We ran r²SCAN on a suspended (111)-oriented film, 0.46 nm in thickness, of Mo3Si (trimolybdenum silicide) in Pm-3n (7 atomic planes, top and bottom surfaces terminated by silicon) (remark: not checked against measurements) and found that its excess energy with respect to bulk at 0 K with diamond-cubic silicon as the reference for surplus atoms is 1.087 eV/atom and its surface energy per nominal area at 0 K (excess atoms referenced to diamond-cubic Si) is 2.73 J/m². We ran r2SCAN+SOC + Boltzmann transport with a constant relaxation time on Ba3 Ge16 Rh4 in I4/mmm (r2SCAN-relaxed structure) (remark: the same calculation in r2SCAN missed its lab check on Hall coefficients for a constant mean free path) and found that its ordinary RH (B ∥ a, B → 0, 295 K) is 2.75 ×10⁻¹⁰ m³/C, its low-field ordinary Hall coefficient RH at 295 K for B ∥ c is 3.19 ×10⁻¹⁰ m³/C and its orientation-averaged normal Hall coefficient at 295 K (low field, negative for n-type conduction) is 2.89 ×10⁻¹⁰ m³/C. We ran HSE on L12 scandium trialuminide (r2SCAN-relaxed structure) and found that its ρλ at constant λ is 13.3 ×10⁻¹⁶ Ω m². We ran binary-encounter-Bethe (BEB) theory on Hartree-Fock orbitals with an ωB97M-V threshold on gaseous GaMe(SH) (name: methyl(sulfanyl)gallium) (remark: not checked against measurements) and found that its maximum total electron-impact ionization cross section is 10.3 Å² and its incident electron energy at maximum ionization cross section is 65 eV. We ran r2SCAN + Boltzmann transport with a constant relaxation time on C1 Lu3 Tl1 in Pm-3m (r2SCAN-relaxed structure) (remark: this method missed its lab check on Hall coefficients for a constant mean free path; its Fermi surface is small, so slight doping could change this greatly) and found that its ordinary Hall effect (OHE) coefficient at 295 K (weak field, negative for electrons) is -141 ×10⁻¹⁰ m³/C. We ran PBEsol ΔSCF on r2SCAN+rVV10 geometries on a C atom (bonded to H and 2 C, and to Al of the surface) of intact adsorbed MgCp2 on clean AlN(10-10) slab (θ = 1.08 nm⁻²) (remark: not checked against measurements; partly dissociated, with a bond stretched by over 18%) and found that its C 1s core-level shift with respect to C bound to H, 2 C and Mg in gas-phase magnesocene is -0.36 eV. When the gas-phase dissociative ionization e⁻ + InMe3(OH2) → InMe3⁺ + H2O + 2 e⁻ is calculated with r2SCAN-D4//ωB97X-D3(BJ) (remark: not checked against measurements), the thermochemical reaction threshold ΔE(0 K) is 8.20 eV. We ran harmonic transition-state theory on optB88-vdW//rev-vdW-DF2 on the formation of Ta(CH3)NCl2* and CH4* from Ta(CH3)2NCl2* and H* on the nitrogen-terminated (10-11) facet of ε-TaN (remark: the same calculation in rev-vdW-DF2 missed its lab check on barriers; a lower path, on which other bonds change too, may exist; a much lower path may exist) and found that its log10 of the forward reaction rate per site in s⁻¹ at unit coverages and 200 °C is -7.0, its log10 of the forward reaction rate per site in s⁻¹ at unit coverages and 300 °C is -3.5, its log10 of the forward reaction rate per site in s⁻¹ at unit coverages and 400 °C is -1.0 and its log10 of the reverse rate constant in s⁻¹ at 300 °C, per site at unit coverages is -6.3. We ran RPBE on r2SCAN geometries on Cu migration by the vacancy mechanism in MoSi2 in I4/mmm (on Si's site, paired with a vacancy of Si) (remark: not checked against measurements; a lower, disordered structure isn't counted; activation energies built on it missed their lab check) and found that its migration barrier within the (001) plane is 0.31 eV, its upper bound on the 3D migration barrier is 1.69 eV and its maximum saddle-point energy of the dopant-moving jumps, with the lowest dopant–vacancy pair as zero is 0.31 eV. When an O atom (bonded to 3 Ga; 2.70 Å from the defect) at interstitial H (charge -1; as a hydroxyl; nearest metals Ga at 2.4 Å, Ga at 2.7 Å, Ga at 3.6 Å, Ga at 3.7 Å and Ga at 3.7 Å) in amorphous Ga2O3 is calculated with r²SCAN (remark: not checked against measurements; a learned potential made the glass; metals trap two of the electrons, and in HSE06 such forms are almost never as stable as charge +1; without the cell's charged background, about 0.2 eV higher per unit of positive charge; with the core hole its sign may differ), the initial-state O 1s binding energy relative to the average for oxygen in the defect-free film is 0.06 eV and the O 1s binding energy shift in the initial-state approximation, relative to the same atom without the defect is 0.12 eV. We ran PBE0-D3(BJ)//ωB97X-D3(BJ) on gaseous NHCl2 (name: dichloroamine) and found that its ionization energy without geometry relaxation is 10.19 eV. We ran CCSD(T)//ωB97X-D3(BJ) on the gas-phase dissociative electron attachment e⁻ + Si(vinyl)F3 → SiF3 + C2H3⁻ (remark: not checked against measurements) and found that its thermochemical reaction threshold ΔE(0 K) is 3.98 eV. We ran ωB97X-D3(BJ) on the gas-phase reaction Ru(EtCp)(dmpd) + Si(OH)(NH2)3 → Ru(OSi(NH2)3)(dmpd) + EtCpH (second reactant: a molecular model of a silanol on nitride; surface modeled: silicon nitride; EtCpH: 1-ethylcyclopentadiene, dmpd: 2,4-dimethylpentadienyl) and found that its interatomic distance R(H-C) of the newly created bond in the second product is 1.11 angstrom and its H–C Mayer bond order in the second product (new bond) is 0.92. We ran rev-vdW-DF2//r2SCAN+rVV10 on the reaction [C6H17N2Si]* + Mo(NtBu)2(NMe2)2 → NMe2* + [C6H17N2Si]Mo(NtBu)2(NMe2)* (Mo(NtBu)2(NMe2)2 = bis(tert-butylimido)bis(dimethylamido)molybdenum) at a full inhibitor layer of bis(dimethylamino)dimethylsilane (bound by SiMe2(NMe2)2 → SiC6H17N2* + ½ H2; 2.0 per nm²) on clean (110) surface of molybdenum (simulation cell cross-section 1.54 nm²) (remark: not checked against measurements; a higher saddle may lie on the way; from a constrained structure, not a true saddle) and found that its apparent barrier (transition state vs. separated reactants) is 2.93 eV and its energy barrier with respect to the adsorbed state is 3.59 eV. We ran r2SCAN + T-matrix and Boltzmann transport on Fe_C in 4H-silicon carbide in P63mc (4H, Fe_C(k), q = +2, 2 unpaired spins, relaxed off-center, no phonon–carrier scattering, n_def = 1×10²⁰ cm⁻³, orientational average) (remark: this method missed its lab check on dopants that give free carriers; the defect's scattering is probably a little low; leaves out scattering by the defect's spin or reorientation; may not be converged in the phonon mesh) and found that its κL reduction at 300 K is 63 % and its Δ(1/κ) at 300 K is 4.0 m K/kW. We ran PBEsol ΔSCF on r2SCAN+rVV10 geometries on a C atom (in C2H6N; bonded to 3 H and N; one of 2 alike) of the adsorbed product of the step Si-H* + HfCp(NMe2)3 → Si-NMe2* + HfH(C5H5)(NMe2)2 on Si(100)-(2×1), with one H on each dimer atom (coverage 0.85 per nm²) (remark: the product may have lower forms) and found that its carbon 1s ionisation energy referred to the adsorbate-free surface's vacuum level after calibration against a single measured line is 290.08 eV. When polar orthorhombic (Pca21) HfO2 with Nd on 6.25% of the cation sites and compensating vacancies on 1.56% of the O sites ((111) film at -2% biaxial strain, one quasi-random Hf30Nd2O63 cell) is calculated with r2SCAN+rVV10, the cell volume normalised by the number of cation sites is 33.09 Å3, the ⟨δ_polar⟩ of the anions from fluorite sites is 0.275 angstrom and the average biaxial film stress σf (compressive negative) is -7.5 GPa. When the Al_Ga-N_i complex in GaN (gallium(III) nitride) (charge +2, spin 1/2, about C1 symmetry, nucleus: Ga with 4 N at 1.88 to 2.12 Å, 2.62 Å from the atom with the most spin) is calculated with HSE (remark: the isotropic part lacks core polarization), the smallest-magnitude principal value of the ⁶⁹Ga hyperfine tensor is 23.0 MHz, the intermediate-magnitude principal value of the ⁶⁹Ga hyperfine tensor is 24.2 MHz and the ⁶⁹Ga principal hyperfine coupling constant (largest in magnitude) is 60.8 MHz. When the reaction [C4H12NSi]* + HfCp(NMe2)3 → NMe2* + [C4H12NSi]Hf(C5H5)(NMe2)2* (HfCp(NMe2)3 = (cyclopentadienyl)tris(dimethylamido)hafnium) at a full inhibitor layer of bis(dimethylamino)dimethylsilane (bound by SiMe2(NMe2)2 → SiC4H12N* + C2H6N*; 1.3 per nm²) on clean (110) surface of tungsten (surface cell area 1.48 nm², p = 10 Pa) is calculated with transition-state theory on r2SCAN+rVV10 (remark: not checked against measurements; from a constrained structure, not a true saddle; with estimated vibrations), the log10 A (s⁻¹), reaction from the adsorbed state, 250 °C is 8.2 and the log10 of the forward rate constant from the adsorbed state (s⁻¹) at 250 °C is -28.3. We ran PBEsol on rescaled r2SCAN geometries on (310) cleavage of RuAl (ruthenium aluminide) in Pm-3m (separated between two adjacent mixed Ru–Al layers, originally 0.94 Å apart) (remark: not checked against measurements; may be of another magnetic state) and found that its relaxed W_sep (1×1 cell, total for the two surfaces) is 5.65 J/m², its unrelaxed cleavage energy (total for both faces) is 6.13 J/m² and its ideal cleavage strength (rigid separation, estimated at the opening where the r2SCAN stress peaks) is 35.8 GPa. We ran r2SCAN+rVV10 on the reaction Si-O + H2 → Si-H + H-O of one molecule with one Si-O bond in amorphous organosilicate dielectric (SiCOH) averaging 0.67 methyl groups per silicon atom (simulated as Si27C18O45H54) (one bond chosen as representative, 1.61 Å long, coordination 4 O at the attacked Si and 2 Si at the leaving O, angle at that O 145°) (remark: the glass is a bond-switching model) and found that its ZPE correction to the energy of the unreacted molecule next to the bond (relative to the free gas and bare glass) is 0.03 eV, its zero-point energy (ZPE) contribution to the transition state energy, referenced to the isolated molecule and the empty glass is 0.13 eV and its zero-point energy correction to the reaction energy (relative to the free gas and the empty glass) is 0.25 eV. When a near-interface Si dangling bond with one O and two Si back-bonds at SiO2-covered Si0.75Ge0.25(001) strained to Si (0.7 Å into the Si0.75Ge0.25 from interface 2, total charge 0, reaction: Si-H + H′2 → Si-H′ + HH′) is calculated with HISS (remark: one path at one site in one model; the products have a lower arrangement; the same calculation in HSE06 missed its lab check), the activation energy of the reverse reaction is 1.54 eV and the total-energy change from initial to final state is 0.12 eV. When an O atom (bonded to 2 In, 1 Ga and 1 Zn; 2.79 Å from the defect) at an O vacancy (charge +2; the missing O was bonded to 2 In and 1 Zn; nearest metals Zn at 2.0 Å, In at 2.4 Å, In at 2.5 Å, In at 3.4 Å and In at 3.5 Å) in amorphous indium gallium zinc oxide with an atomic ratio of In:Ga:Zn = 5:1:3 is calculated with r²SCAN (remark: not checked against measurements; a learned potential made the glass; without the cell's charged background, about 0.2 eV higher per unit of positive charge; with the core hole its sign may differ), the initial-state O 1s binding energy relative to the average for oxygen in the defect-free film is 0.72 eV and the O 1s binding energy shift in the initial-state approximation, relative to the same atom without the defect is 0.30 eV. When Zr single atom on a free-standing 1H-MoS2 monolayer with a single O-for-S substitution in the top S layer is calculated with rev-vdW-DF2 on r2SCAN+rVV10 geometries (remark: the same calculation in r2SCAN+rVV10 missed its lab check), the energy at the top of the pass-through barrier, relative to the atom far from the sheet is -1.41 eV and the energy of the penetration transition state referenced to the adatom on the pristine sheet is 2.00 eV.